{"formula": "N2 adsorbed on chlorinated monoclinic HfO2(-111), with 2.3 terminal Cl and 6.9 bridging Cl per nm²", "case": "coverage 0.76 per nm², intact", "xc": "r²SCAN+rVV10", "closest-contact distance between adsorbate N and surface Cl atoms not bonded to each other [Å]": 3.39, "largest N-N bond length change upon adsorption [Å]": 0.000}